Computed values

Calculations on BaLaNO(11-20) surface (R3m) (5.7 Å film) with r2SCAN meta-GGA yield an EA of 1.19 eV.